DFT results

compound & space group & method & ΔEf [eV atom⁻¹] \\
\hline
U2PN2 & P-3m1 & r2SCAN & -1.60 \\